First-principles data

We ran r2SCAN+rVV10 shifted to the HSE06 gap on AgC3O2N4H3 (P-1) and found that its onset of direct absorption at 1 per μm is 4.86 eV, its theoretical onset above band gap is 0.16 eV, its onset of direct absorption at 10 per μm is 5.34 eV, its direct absorption at 589 nm is 0.00 per μm and its efficiency of an ideal solar cell 0.5 μm thick by direct absorption is 0.0 %. We ran r2SCAN shifted to the HSE06 gap on TlAcTa2O7 (P4/mmm) and found that its onset of direct absorption at 1 per μm is 4.97 eV, its theoretical onset above band gap is 1.24 eV, its onset of direct absorption at 10 per μm is 5.57 eV, its direct absorption at 589 nm is 0.00 per μm and its efficiency of an ideal solar cell 0.5 μm thick by direct absorption is 0.0 %. We ran r2SCAN shifted to the HSE06 gap on SrMg2Ti2O7 (Imm2) and found that its onset of direct absorption at 1 per μm is 4.65 eV, its theoretical onset above band gap is 0.88 eV, its onset of direct absorption at 10 per μm is 4.81 eV, its direct absorption at 589 nm is 0.00 per μm and its efficiency of an ideal solar cell 0.5 μm thick by direct absorption is 0.0 %. When RbAg2TaS4 (Ama2) is calculated with r2SCAN+rVV10 shifted to the HSE06 gap, the onset of direct absorption at 1 per μm is 3.24 eV, the theoretical onset above band gap is 0.20 eV, the onset of direct absorption at 10 per μm is 3.48 eV, the direct absorption at 589 nm is 0.00 per μm and the efficiency of an ideal solar cell 0.5 μm thick by direct absorption is 2.6 %. We ran r2SCAN+rVV10 shifted to the HSE06 gap on C16H20O3S (Cc) and found that its onset of direct absorption at 1 per μm is 3.72 eV, its theoretical onset above band gap is 0.00 eV, its onset of direct absorption at 10 per μm is 3.73 eV, its direct absorption at 589 nm is 0.00 per μm and its efficiency of an ideal solar cell 0.5 μm thick by direct absorption is 0.5 %. When MgFeF5 (C2/c) is calculated with r2SCAN+U shifted to the HSE06 gap, the onset of direct absorption at 1 per μm is 5.10 eV, the theoretical onset above band gap is 0.06 eV, the onset of direct absorption at 10 per μm is 5.81 eV, the direct absorption at 589 nm is 0.00 per μm and the efficiency of an ideal solar cell 0.5 μm thick by direct absorption is 0.0 %. When SrCa2TeO6 (P2_1/c) is calculated with r2SCAN shifted to the HSE06 gap, the onset of direct absorption at 1 per μm is 5.78 eV, the theoretical onset above band gap is 0.65 eV, the onset of direct absorption at 10 per μm is 6.09 eV, the direct absorption at 589 nm is 0.00 per μm and the efficiency of an ideal solar cell 0.5 μm thick by direct absorption is 0.0 %. We ran r2SCAN shifted to the HSE06 gap on Li2MgSnCl6 (R3) and found that its onset of direct absorption at 1 per μm is 4.50 eV, its theoretical onset above band gap is 0.03 eV, its onset of direct absorption at 10 per μm is 4.77 eV, its direct absorption at 589 nm is 0.00 per μm and its efficiency of an ideal solar cell 0.5 μm thick by direct absorption is 0.0 %. We ran r2SCAN+rVV10 shifted to the HSE06 gap on TlLaIn2Cl6 (R3) and found that its onset of direct absorption at 1 per μm is 3.93 eV, its theoretical onset above band gap is 0.18 eV, its onset of direct absorption at 10 per μm is 4.00 eV, its direct absorption at 589 nm is 0.00 per μm and its efficiency of an ideal solar cell 0.5 μm thick by direct absorption is 0.1 %. When RbY(SeO3)Cl2 (P-1) is calculated with r2SCAN shifted to the HSE06 gap, the onset of direct absorption at 1 per μm is 6.03 eV, the theoretical onset above band gap is 0.09 eV, the onset of direct absorption at 10 per μm is 6.47 eV, the direct absorption at 589 nm is 0.00 per μm and the efficiency of an ideal solar cell 0.5 μm thick by direct absorption is 0.0 %. When N-wollastonite (YSiO2N) (C2/c) is calculated with r2SCAN shifted to the HSE06 gap, the onset of direct absorption at 1 per μm is 6.25 eV, the theoretical onset above band gap is 0.48 eV, the onset of direct absorption at 10 per μm is 6.66 eV, the direct absorption at 589 nm is 0.00 per μm and the efficiency of an ideal solar cell 0.5 μm thick by direct absorption is 0.0 %. We ran r2SCAN+U shifted to the HSE06 gap on Ba3Cr2O6 (R-3c) and found that its onset of direct absorption at 1 per μm is 4.05 eV, its theoretical onset above band gap is 0.05 eV, its onset of direct absorption at 10 per μm is 4.96 eV, its direct absorption at 589 nm is 0.00 per μm and its efficiency of an ideal solar cell 0.5 μm thick by direct absorption is 0.0 %. When TlTaSi3O9 (P-6c2) is calculated with r2SCAN shifted to the HSE06 gap, the onset of direct absorption at 1 per μm is 5.81 eV, the theoretical onset above band gap is 0.11 eV, the onset of direct absorption at 10 per μm is 5.90 eV, the direct absorption at 589 nm is 0.00 per μm and the efficiency of an ideal solar cell 0.5 μm thick by direct absorption is 0.0 %. When Fr3VCl6·4H2O (Immm) is calculated with r2SCAN+U shifted to the HSE06 gap, the onset of direct absorption at 1 per μm is 6.10 eV, the theoretical onset above band gap is 2.59 eV, the onset of direct absorption at 10 per μm is 6.31 eV, the direct absorption at 589 nm is 0.00 per μm and the efficiency of an ideal solar cell 0.5 μm thick by direct absorption is 0.0 %. When NiSnF4 (P-1) is calculated with r2SCAN+U shifted to the HSE06 gap, the onset of direct absorption at 1 per μm is 4.48 eV, the theoretical onset above band gap is 0.19 eV, the onset of direct absorption at 10 per μm is 4.78 eV, the direct absorption at 589 nm is 0.00 per μm and the efficiency of an ideal solar cell 0.5 μm thick by direct absorption is 0.0 %. When C10H18Cu3N4O16P4 (P-1) is calculated with r2SCAN+rVV10 shifted to the HSE06 gap, the onset of direct absorption at 1 per μm is 3.82 eV, the theoretical onset above band gap is 0.09 eV, the onset of direct absorption at 10 per μm is 3.87 eV, the direct absorption at 589 nm is 0.00 per μm and the efficiency of an ideal solar cell 0.5 μm thick by direct absorption is 0.2 %. We ran r2SCAN shifted to the HSE06 gap on SrBe2H6 (C2/m) and found that its onset of direct absorption at 1 per μm is 4.88 eV, its theoretical onset above band gap is 0.70 eV, its onset of direct absorption at 10 per μm is 5.67 eV, its direct absorption at 589 nm is 0.00 per μm and its efficiency of an ideal solar cell 0.5 μm thick by direct absorption is 0.0 %. When C3H2K2O5 (P2_1/c) is calculated with r2SCAN+rVV10 shifted to the HSE06 gap, the onset of direct absorption at 1 per μm is 6.69 eV, the theoretical onset above band gap is 0.05 eV, the onset of direct absorption at 10 per μm is 7.20 eV, the direct absorption at 589 nm is 0.00 per μm and the efficiency of an ideal solar cell 0.5 μm thick by direct absorption is 0.0 %. We ran r2SCAN shifted to the HSE06 gap on PmPuO4 (R-3m) (remark: 4f levels left out) and found that its onset of direct absorption at 1 per μm is 2.92 eV, its theoretical onset above band gap is 0.35 eV, its onset of direct absorption at 10 per μm is 3.14 eV, its direct absorption at 589 nm is 0.00 per μm and its efficiency of an ideal solar cell 0.5 μm thick by direct absorption is 5.1 %. When SrScO(AsO4) (C2/c) is calculated with r2SCAN shifted to the HSE06 gap, the onset of direct absorption at 1 per μm is 5.10 eV, the theoretical onset above band gap is 0.34 eV, the onset of direct absorption at 10 per μm is 6.43 eV, the direct absorption at 589 nm is 0.00 per μm and the efficiency of an ideal solar cell 0.5 μm thick by direct absorption is 0.0 %. When BaBe2Ge2O7 (Pmn21) is calculated with r2SCAN shifted to the HSE06 gap, the onset of direct absorption at 1 per μm is 6.32 eV, the theoretical onset above band gap is 0.24 eV, the onset of direct absorption at 10 per μm is 6.84 eV, the direct absorption at 589 nm is 0.00 per μm and the efficiency of an ideal solar cell 0.5 μm thick by direct absorption is 0.0 %. When Tl2AgAl3F12 (R-3m) is calculated with r2SCAN shifted to the HSE06 gap, the onset of direct absorption at 1 per μm is 6.33 eV, the theoretical onset above band gap is 0.69 eV, the onset of direct absorption at 10 per μm is 7.34 eV, the direct absorption at 589 nm is 0.00 per μm and the efficiency of an ideal solar cell 0.5 μm thick by direct absorption is 0.0 %. When Rb2Ga2P2S9 (Pmn2_1) is calculated with r2SCAN+rVV10 shifted to the HSE06 gap, the onset of direct absorption at 1 per μm is 4.00 eV, the theoretical onset above band gap is 0.34 eV, the onset of direct absorption at 10 per μm is 4.36 eV, the direct absorption at 589 nm is 0.00 per μm and the efficiency of an ideal solar cell 0.5 μm thick by direct absorption is 0.2 %. When Fr3MgH5 (I4/mcm) is calculated with r2SCAN+rVV10 shifted to the HSE06 gap, the onset of direct absorption at 1 per μm is 3.27 eV, the theoretical onset above band gap is 0.14 eV, the onset of direct absorption at 10 per μm is 4.51 eV, the direct absorption at 589 nm is 0.00 per μm and the efficiency of an ideal solar cell 0.5 μm thick by direct absorption is 2.2 %. When Cs4RbF5 (I4/m) is calculated with r2SCAN shifted to the HSE06 gap, the onset of direct absorption at 1 per μm is 7.64 eV, the theoretical onset above band gap is 0.38 eV, the onset of direct absorption at 10 per μm is 8.38 eV, the direct absorption at 589 nm is 0.00 per μm and the efficiency of an ideal solar cell 0.5 μm thick by direct absorption is 0.0 %. We ran r2SCAN+rVV10 shifted to the HSE06 gap on RbAgBaBr4 (P2_1/m) and found that its onset of direct absorption at 1 per μm is 4.33 eV, its theoretical onset above band gap is 0.26 eV, its onset of direct absorption at 10 per μm is 5.47 eV, its direct absorption at 589 nm is 0.00 per μm and its efficiency of an ideal solar cell 0.5 μm thick by direct absorption is 0.0 %. When CsPuVCl6 (P312) is calculated with r2SCAN+U+rVV10 shifted to the HSE06 gap, the onset of direct absorption at 1 per μm is 5.46 eV, the theoretical onset above band gap is 2.63 eV, the onset of direct absorption at 10 per μm is 6.25 eV, the direct absorption at 589 nm is 0.00 per μm and the efficiency of an ideal solar cell 0.5 μm thick by direct absorption is 0.1 %. When NaLiS (Pnma) is calculated with r2SCAN shifted to the HSE06 gap, the onset of direct absorption at 1 per μm is 4.41 eV, the theoretical onset above band gap is 0.06 eV, the onset of direct absorption at 10 per μm is 5.19 eV, the direct absorption at 589 nm is 0.00 per μm and the efficiency of an ideal solar cell 0.5 μm thick by direct absorption is 0.0 %. When Mg5O4(OH)2 (P-3m1) is calculated with r2SCAN+rVV10 shifted to the HSE06 gap, the onset of direct absorption at 1 per μm is 6.04 eV, the theoretical onset above band gap is 0.03 eV, the onset of direct absorption at 10 per μm is 7.28 eV, the direct absorption at 589 nm is 0.00 per μm and the efficiency of an ideal solar cell 0.5 μm thick by direct absorption is 0.0 %. We ran r2SCAN shifted to the HSE06 gap on Ba3CdTa2O9 (barium cadmium tantalate) (P-3m1) and found that its onset of direct absorption at 1 per μm is 5.34 eV, its theoretical onset above band gap is 0.22 eV, its onset of direct absorption at 10 per μm is 5.59 eV, its direct absorption at 589 nm is 0.00 per μm and its efficiency of an ideal solar cell 0.5 μm thick by direct absorption is 0.0 %. We ran r2SCAN shifted to the HSE06 gap on SrO2 (strontium peroxide) (I4/mmm) and found that its onset of direct absorption at 1 per μm is 5.28 eV, its theoretical onset above band gap is 0.60 eV, its onset of direct absorption at 10 per μm is 5.71 eV, its direct absorption at 589 nm is 0.00 per μm and its efficiency of an ideal solar cell 0.5 μm thick by direct absorption is 0.0 %. When BaMg2Ti2O7 (Imm2) is calculated with r2SCAN shifted to the HSE06 gap, the onset of direct absorption at 1 per μm is 4.55 eV, the theoretical onset above band gap is 0.71 eV, the onset of direct absorption at 10 per μm is 4.74 eV, the direct absorption at 589 nm is 0.00 per μm and the efficiency of an ideal solar cell 0.5 μm thick by direct absorption is 0.0 %.